We ran SCAN on Hf2ReMn3 [R-3m] (remark: doubtful: it includes the strain energy of another functional's geometry) and found that its ΔH_f is -0.3 eV/atom.
When Sn2CuIn2 [C2/m] is calculated with PET-OMat-S (machine-learned potential), the volume is 24 Å³ per atom.
When Ba2Cu2Cd2Te5 [P1] (59% unlike-species pairs, P1 ordering) is calculated with HSE06 (remark: doubtful: it includes the strain energy of another functional's geometry), the relative energy vs. C2/m ordering is 24.76 meV per atom.
When ZnWO4 [P2/c] is calculated with DSH, the calculated band gap E_g is 5.2 eV.